When neutral antisite indium on the antimony sublattice (InSb) (site 2 of 2) in ordered InAs0.25Sb0.75 (#121) (relative to the pure elements, supercell of 32 atoms) is calculated with PET-OMat-S+D3(BJ) (machine-learned potential), the formation energy is 1.3 eV. We ran MACE-MPA-0 (machine-learned potential) on a neutral cadmium monovacancy (VCd) in ordered Cd0.5Zn0.5S (#115) (relative to the pure elements, supercell of 32 atoms) and found that its formation energy is 2.8 eV. When a neutral silicon monovacancy (VSi) (next to 9 Mo and 1 Ni) in Mo9 Ni1 Si6 (#5) (relative to the pure elements, supercell of 32 atoms) is calculated with HSE06 (remark: doubtful: it includes the strain energy of another functional's geometry), the formation energy is 3.5 eV. When a neutral gold monovacancy (VAu) in Au1 La2 Rh3 (#166) (relative to the pure elements, supercell of 24 atoms) is calculated with r²SCAN, the formation energy is 2.4 eV. We ran SOGGA11 on neutral antisite rhodium on the indium sublattice (RhIn) in In1 Rh1 Sr1 Zn1 (#160) (relative to the pure elements, supercell of 32 atoms) (remark: doubtful: it includes the strain energy of another functional's geometry) and found that its formation energy is 0.4 eV. When neutral antisite gold on the tin sublattice (AuSn) (site 3 of 4) in Au7 Cu1 Sn8 (#164) (relative to the pure elements, supercell of 48 atoms) is calculated with MACE-MPA-0 (machine-learned potential), the formation energy is 0.6 eV. We ran r²SCAN on a neutral gallium monovacancy (VGa) (site 1 of 3) in Ga4 Ir1 Ni3 Y2 (#115) (relative to the pure elements, supercell of 30 atoms) (remark: doubtful: it includes the strain energy of another functional's geometry) and found that its formation energy is 1.6 eV. We ran PET-OMat-S (machine-learned potential) on a neutral Co-on-Ga antisite in SrCo2Ga2 (I4/mmm) (25-atom cell, from the pure elements) and found that its formation energy is 1.4 eV. When neutral interstitial palladium (Pd_i) in Bi1 La1 Pd6 (#123) (relative to the pure elements, supercell of 32 atoms) is calculated with PBEsol, the formation energy is 1.1 eV. We ran r²SCAN on a neutral Pd-on-Sn antisite in YPd5Sn (P4/mmm) (28-atom cell, from the pure elements) and found that its formation energy is 2.8 eV. When neutral oxygen at an interstitial site (O_i) in Ni1 Ru3 Sc2 (#166) (relative to the pure elements, supercell of 24 atoms) is calculated with OFR2 (remark: doubtful: it includes the strain energy of another functional's geometry), the formation energy is -1.7 eV. When neutral antisite iron on the strontium sublattice (FeSr) in cubic perovskite strontium ferrate(IV) (relative to the pure elements, supercell of 35 atoms) is calculated with HSE06 (remark: doubtful: it includes the strain energy of another functional's geometry), the formation energy is 4.3 eV. We ran r2SCAN+rVV10 on a neutral Mo vacancy (site 3 of 3) in TiMo3S6Se2 (Pm) (24-atom cell, from the pure elements) (remark: doubtful: the cell, or its vacuum, may be too small for this result) and found that its formation energy is 6.1 eV. We ran r²SCAN on a neutral Co-on-Ag antisite in NbCo4Ag (F-43m) (24-atom cell, from the pure elements) and found that its formation energy is -0.3 eV. We ran AM05 on a neutral Zn vacancy in Y2ZnAl3 (Fmmm) (36-atom cell, from the pure elements) (remark: doubtful: it includes the strain energy of another functional's geometry) and found that its formation energy is 2.0 eV. We ran LDA on neutral antisite tellurium on the sulfur sublattice (TeS) (site 1 of 4) in a sheet of S4 Sb6 Te5 (relative to the pure elements, supercell of 30 atoms) (remark: doubtful: it includes the strain energy of another functional's geometry) and found that its formation energy is 0.2 eV. When a neutral zinc monovacancy (VZn) (site 1 of 3) in Au1 Pd4 Zn5 (#123) (relative to the pure elements, supercell of 40 atoms) is calculated with r²SCAN, the formation energy is 1.5 eV. We ran r2SCAN+rVV10 on a neutral nickel monovacancy (VNi) in Co1 Fe1 Ni1 O4 (#74) (relative to the pure elements, supercell of 28 atoms) (remark: doubtful: it includes the strain energy of another functional's geometry) and found that its formation energy is 2.8 eV. We ran SevenNet-0 (machine-learned potential) on a neutral tellurium monovacancy (VTe) (site 5 of 8) in ordered Cd0.375Hg0.625Te (#8) (relative to the pure elements, supercell of 32 atoms) and found that its formation energy is 1.5 eV. When a neutral selenium monovacancy (VSe) (next to 2 Cd and 2 Zn) in Cd1 Mg1 Se4 Zn2 (#25) (relative to the pure elements, supercell of 32 atoms) is calculated with LDA (remark: doubtful: it includes the strain energy of another functional's geometry), the formation energy is 3.2 eV. We ran WC on a neutral H vacancy in H2NiSeO5 (C2/c) (36-atom cell, from the pure elements) (remark: doubtful: it includes the strain energy of another functional's geometry) and found that its formation energy is 2.0 eV. When a neutral thallium monovacancy (VTl) (site 1 of 2) in As1 Bi1 Te4 Tl2 (#10) (relative to the pure elements, supercell of 32 atoms) is calculated with MACE-MPA-0 (machine-learned potential) (remark: doubtful: the cell's symmetry or starting geometry may have kept it from a lower structure), the formation energy is 0.6 eV. We ran PET-OMat-S (machine-learned potential) on a neutral platinum monovacancy (VPt) (site 2 of 3) in Ca2 Ga1 Pt4 Zn3 (#115) (relative to the pure elements, supercell of 30 atoms) and found that its formation energy is 1.4 eV. When a neutral Hf-on-Sc antisite in ScHfPt6 (P4/mmm) (32-atom cell, from the pure elements) is calculated with MACE-MPA-0 (machine-learned potential), the formation energy is -0.2 eV. When a neutral Mg-on-Al antisite in Mg2Au4AgAl (R-3m) (32-atom cell, from the pure elements) is calculated with PET-OMAD-S (machine-learned potential), the formation energy is -0.2 eV. We ran PET-OMat-S (machine-learned potential) on a neutral Se vacancy (site 2 of 3) in CoCr2SSe3 (P1) (28-atom cell, from the pure elements) (remark: doubtful) and found that its formation energy is 1.9 eV. When neutral interstitial yttrium (Y_i) in Bi3 Y4 (#220) (supercell of 28 atoms, under yttrium-rich conditions) is calculated with r2SCAN+SOC (remark: doubtful: it includes the strain energy of another functional's geometry), the formation energy is 3.2 eV. We ran MACE-MPA-0 (machine-learned potential) on a neutral gallium monovacancy (VGa) (site 1 of 7) in Ga7 P1 Sb6 (#1) (relative to the pure elements, supercell of 28 atoms) and found that its formation energy is 1.6 eV. We ran MACE-MPA-0 (machine-learned potential) on a neutral tellurium monovacancy (VTe) (site 7 of 7) in ordered MoS0.25Te1.75 (#1) (relative to the pure elements, supercell of 24 atoms) (remark: doubtful: it includes the strain energy of another functional's geometry) and found that its formation energy is 2.0 eV. When a neutral vanadium monovacancy (v_V) (4-fold site) in C3 V4 (#65) (supercell of 28 atoms, under carbon-rich conditions) is calculated with LDA (remark: doubtful: it includes the strain energy of another functional's geometry), the formation energy is 3.3 eV. We ran SG4 on neutral interstitial barium (Ba_i) in Au3 Ba2 Bi1 Sn4 (#115) (relative to the pure elements, supercell of 30 atoms) (remark: doubtful: it includes the strain energy of another functional's geometry) and found that its formation energy is 0.3 eV. We ran PBEsol on a neutral Ag vacancy (12-fold site) in MgAg5Zn (P4/mmm) (28-atom cell, from the pure elements) and found that its formation energy is 0.9 eV.